DFT results

* diamond cubic Si (Fd-3m), interstitial Re, charge 0, spin 1/2, about D2 symmetry, nucleus: Si with 4 Si at 2.35 to 2.36 Å, 5.95 Å from the atom with the most spin, mean of 4 alike: PBEsol on HSE06 geometries (remark: not a gapped ground state in this method; sensitive to the k-mesh; the isotropic part lacks core polarization) isotropic hyperfine interaction with the ²⁹Si nucleus -12.0 MHz, anisotropic part b of the silicon-29 hyperfine interaction (where A∥ = a + 2b) -0.61 MHz